Simulation summary

When tetragonal In2Cu2BiSb (space group P-4m2, No. 115) (at 1 GPa) is calculated with HSE, the computed band gap E_g is 0.00 eV.
When tetragonal CaHfNb2O8 (space group I-4m2, No. 119) is calculated with GGA-PBEsol, the formation energy is -2.98 eV/atom.